First-principles data

- TiNbRu2 (P4/mmm): r²SCAN enthalpy of formation -0.55 eV per atom
- CaAl2Si2-type BaMg2As2: PET-MAD-S 1.6 (machine-learned potential) enthalpy of formation -1.17 eV per atom
- ordered Ta1.5Nb0.5C (P3m1): PBEsol enthalpy of formation -0.64 eV per atom
- NbSiC2 (P-4m2): PBEsol enthalpy of formation 0.24 eV per atom
- Sc2AlIn5 (I4/mmm): PBE enthalpy of formation -0.30 eV per atom
- C2 Si1 W1 (P3m1): revTPSS (remark: doubtful: it includes the strain energy of another functional's geometry) enthalpy of formation 0.27 eV per atom
- C1 N2 Nb4 (I4/mmm): optB88-vdW (remark: doubtful: it includes the strain energy of another functional's geometry) enthalpy of formation -0.99 eV per atom
- NaTlO2 (R-3m): MACE-MPA-0+D3(BJ) (machine-learned potential) enthalpy of formation -1.31 eV per atom
- Al2 Ru1 Ta1 (I4/mmm): PET-OMAD-S (machine-learned potential) enthalpy of formation -0.23 eV per atom
- C3 Ti1 Zr2 (P-3m1): SevenNet-0 (machine-learned potential) enthalpy of formation -0.82 eV per atom
- fluorite calcium fluoride: PBEsol enthalpy of formation -3.97 eV per atom [measured: formation enthalpy -1219.6 kJ/mol (fluorite, 298 K)]
- Pd1 Pt1 Sn2 (P-3m1): PET-OMat-S (machine-learned potential) enthalpy of formation -0.56 eV per atom
- ordered Cd0.5Zn0.5S (P-4m2): r²SCAN enthalpy of formation -0.87 eV per atom
- Mg8 Pb1 Si3 (Pm-3m): PBEsol enthalpy of formation -0.12 eV per atom
- Cu1 Ru1 Ti2 (P4/mmm): PET-OMAD-S (machine-learned potential) enthalpy of formation -0.37 eV per atom
- N1 Nb1 Ta1 (P4/nmm): PBEsol enthalpy of formation -0.82 eV per atom